Computed values

DD-r2SCAN run on theta-Al2O3 [C2/m], vacancy of Al, on the Al site with 4 O neighbours at a mean 1.77 Å, net spin 2 μB at charge +1 and 3 μB at charge 0 (remark: the spin is unsure; such values missed their lab check) finished: vertical absorption energy for exciting an electron from the defect at charge 0 to the conduction band = 8.59 eV, Eem for hole capture at q = 0 (vertical, if radiative) = 0.06 eV
HISS run on zinc-blende SiGe [F-43m, #216], C_Si-V_Ge pair, ordered-alloy cell, N↑ − N↓ equivalent to 0 μB with defect charge 0 and 1 μB with defect charge -1 (remark: the same atoms are lower as another defect; the spin is unsure; may be a broken-symmetry spin state; the carrier changes its orbital on the way; such barriers missed their lab check, and real ones can be far lower) finished: non-radiative hole-capture barrier by Marcus theory, starting from charge state -1 = 0.17 eV
DD-PBE0 on HSE06 geometries run on wurtzite AlN [P63mc], Mg on Al's site next to Zn on Al's site, charge -1, spin 1/2, about Cs symmetry, nucleus: N with 3 Al at 1.85 to 1.86 Å and 1 Mg at 2.07 Å, 3.15 Å from the atom with the most spin finished: a_iso(¹⁴N) = 3.64 MHz, ¹⁴N dipolar HFCC A_dip (A∥ = A_iso + 2A_dip) = 3.08 MHz, quadrupolar coupling constant CQ for nitrogen-14 = -0.34 MHz, net unpaired spin inside the atomic Voronoi polyhedron = 0.057 electrons
DFT (r2SCAN) run on Y2O3 [Ia-3], bixbyite-type structure, in tension along [100], other stresses relaxed finished: lateral strain in the [010] direction at 1% elongation = -0.3 %, lateral strain in the [010] direction at 2.5% elongation = -0.8 %, lateral strain in the [010] direction at 5% elongation = -1.6 %, lateral strain in the [010] direction at 7.5% elongation = -2.3 %, lateral strain in the [010] direction at 10% elongation = -3.0 %, lateral strain in the [010] direction at 12.5% elongation = -3.6 %
HSE06-D3(BJ)//r2SCAN+rVV10 run on MgF₂ (110) surface, ligand transfer F* + Al(CH3)3 → CH3* + AlF(CH3)2, which hands CH3 to a top Mg atom (originally bonded to 5 F; already with 1 CH3 in place of as many F), surface unit cell of 1.58 nm² (remark: r2SCAN+rVV10 missed its lab check on barriers; no saddle was found; the barrier may be largely the molecule's release from another site; the product has a lower form) finished: reaction barrier with respect to the adsorbed reactant = 3.42 eV
r2SCAN+rVV10 run on OH-terminated amorphous SiO₂ (4.1 OH nm⁻²), band of the twist of CH2 bonded to two C (mixed with the twist of CH2 bonded to C and Si; one mode per cell) at the reacting site before the step O-H* + O-Si(nPr)Cl2* → (O)2Si(nPr)Cl* + HCl (earlier: Si(nPr)Cl3 binds at O-H and loses Cl as HCl), 1.5 nm² supercell (remark: not checked against measurements; one small patch, and a learned potential made the glass) finished: IR band intensity per simulation cell (electric field along the surface normal) = 0.5 km/mol
DFT (r2SCAN) run on 4H-SiC, complex formed by Cl replacing C and vanadium replacing Si, charge-state-specific ground-state geometry (remark: not checked against measurements) finished: lowest diagonal component of the elastic dipole tensor in its principal axes, for charge state +3 and a Fermi level at the valence band edge (positive if it swells the crystal) = 0.0 eV, P2 (principal elastic dipole components ordered P1 ≤ P2 ≤ P3, positive = expansive), q = +3, EF = E_VBM = 27.3 eV, maximum principal elastic dipole, charge +3, EF − E_VBM = 0 (positive for expansion) = 27.9 eV
optB88-vdW//rev-vdW-DF2 run on bond-breaking step (CH₃)₃CNH₂* → (CH₃)₃CNH* + hydrogen adatom on molybdenum (110) with a preadsorbed (CH₃)₃CN density of 2.9 nm⁻², 1.75 nm² surface supercell (remark: the same calculation in rev-vdW-DF2 missed its lab check on clean surfaces' barriers; the clean surface's cell may differ in width) finished: coverage-induced shift of the transition-state energy from its clean-surface value, both relative to the gas phase = 0.98 eV
DFT (r2SCAN) run on BaTiO3 [P4mm], cleavage on the (001) plane, tetragonal perovskite structure, with a stepped cut in a cell of 7.94 × 7.94 Å (remark: not checked against measurements; in r2SCAN the structure is unstable, or nearly so, even before it's strained; may depend on the slab's thickness) finished: relaxed W_sep (two-surface total, lowest-energy r2SCAN geometry found) = 2.14 J/m2
RPBE-D3//r2SCAN+rVV10 run on O2 adsorbed on GaN(10-10), with one F on each top Ga and one H on each top N, coverage 1.01 per nm², reacted: split into NOH (with NH from the surface, unbound) and O (on Ga), 1 O-O bond opened (remark: not checked against measurements; other products may be lower) finished: E_ads for reactive adsorption from the gas phase (negative if exothermic) = -0.99 eV
r2SCAN+rVV10 on rescaled PBEsol geometries run on Co [Fm-3m, #225], adsorbed atomic Cl on the (111) surface, stepped (332) slab, no reconstruction, step type: B (close-packed, triangular microfacet), terrace width: 11.3 Å, coverage: 1 Cl per 7.3 Å of step, site: fcc hollow at step, Co coordination: 2 edge + 1 terrace finished: local magnetic moment on Cl = 0.1 μ_B
LC-ωPBE run on a Ga dangling bond (backed by two As and one O) near the interface of Al2O3 on cation-terminated In0.5Ga0.5As(001), 0.5 Å into the In0.5Ga0.5As from interface 1, the upper cation-terminated (001) face of In0.5Ga0.5As against Al2O3, total charge 0, reaction: Ga• + HCl → Ga-Cl + H (remark: one path at one site in one model; not checked against measurements) finished: reaction energy from isolated reactants to isolated products = 0.37 eV